TiNbRu2 in Fm-3m, neutral Nb vacancy, 32-atom cell, from the pure elements by PET-MAD-S 1.6 (machine-learned potential) => defect formation enthalpy ΔH_f 1.6 eV
Ge2SiN4 in Pm, O substituting for N (site 1 of 8), 1 in 16 by PBEsol+D3(BJ) => net spin magnetization integrated over the cell 0.940 μB, maximum local spin moment 0.176 μB
monoclinic MgGe₃O₄ in P2₁/m, monoclinic by WC => effective mass of electrons 0.42 m_0
PbSe, nanosheet by LDA => ionization potential (IP) 4.7 eV
rhombohedral GeBi₂Te₄ in R3̄m, rhombohedral, nanosheet, 2 layers by rev-vdW-DF2 => calculated minimum direct band gap 0.648 eV; vs lab value: bulk GeBi2Te4 (trigonal, R-3m): band gap = 0.19 eV
trigonal Ge₂Y₂Te₅ in P3̄m1, trigonal, neutral Te vacancy (next to 3 Y), 36-atom cell by LDA => maximum local spin moment 0.000 μB
trigonal PbSi₅C₆ in P3m1, trigonal, neutral O in an interstitial position, 36-atom cell, from the pure elements by SCAN (remark: doubtful: it includes the strain energy of another functional's geometry) => defect formation enthalpy ΔH_f -0.1 eV
tetragonal Al₂SbBi in I4̄2d, tetragonal by PBE => ρ_calc 5.040 g/cm^3, nearest-neighbor distance averaged over all atoms 2.724 Å, lattice parameter a 6.331 Å, unit-cell parameter c 12.65 Å, mean nearest-neighbour (NN) distance of aluminum for a coordination number of 4 2.741 Å
2H-ZnS, (112̄0) slab, 5.8 Å film by PBEsol => ionization potential (IP) 6.3 eV; vs lab value: ZnS (phase not stated): ionisation energy = 7.5 eV (photothreshold)
3R-MoSe2 in R3m by PBE+D3(BJ) => volume 20 Å^3/atom
Ca3PbI8 in P-3m1 by PBEsol+D3(BJ) => frequency of the highest optical mode at Γ in the computed cell 228.9 cm⁻¹, energy of mixing ΔE_mix (reference states: PbI₂ and CaI₂, both in space group P3̄m1) 1.055 meV atom⁻¹
orthorhombic KNaTe in Pnma, orthorhombic, (001) slab, 4.6 Å film by r²SCAN => electron affinity (EA) 0.9 eV